Computed values

hydroxylated wurtzite ZnO(0001) surface with 5.6 OH per nm² in bridge sites, Sn atom (in C8H21N2Sn; bonded to 2 N and C, and to 2 O of the surface) of the adsorbed product of the step O-H* + Sn(tBu)(NMe2)3 → O-Sn(tBu)(NMe2)2* + HNMe2, coverage 0.92 × 10¹⁴ cm⁻² by HSE06 ΔSCF on r2SCAN+rVV10 geometries (remark: not checked against measurements; the slab has an unscreened polarization field; the product may have lower forms) => core-level Sn 3d5/2 binding-energy shift (relative to Sn bonded to 3 N and C in gaseous Sn(tBu)(NMe2)3) -2.04 eV
α-cristobalite SiO2(101) with 2.4 OSiMe3 and 2.4 OH per nm², Sn atom (in a molecule with no bond to the surface; bonded to 4 N) of intact adsorbed Sn(NMe2)4, coverage 0.61 per nm² by r2SCAN ΔSCF on r2SCAN+rVV10 geometries (remark: not checked against measurements; one of several forms of this termination; at best metastable, as a reacted form is lower) => core-level Sn 3d5/2 binding-energy shift relative to Sn bonded to 4 N in gaseous Sn(NMe2)4 -0.27 eV, initial-state part of the Sn 3d5/2 shift (relative to Sn bonded to 4 N in gaseous Sn(NMe2)4) 0.42 eV, final-state (screening) part of the Sn 3d5/2 shift (relative to Sn bonded to 4 N in gaseous Sn(NMe2)4) -0.69 eV